Fm$\bar{3}$m PbSe(111) on a P6$_3$/mmc BN(0001) substrate; r2SCAN+rVV10 with HSE06 band edges; hole barrier from PbSe into BN: 2.78 eV; electron barrier from BN into PbSe: -2.42 eV
Fm$\bar{3}$m ZrC(100) on a F$\bar{4}$3m InP(110) substrate; r2SCAN+rVV10 with HSE06 band edges (remark: this method failed a lab check: a barrier's change between two metals on one substrate); Schottky barrier height for electrons: -0.132 eV; Schottky barrier height for holes: 1.51 eV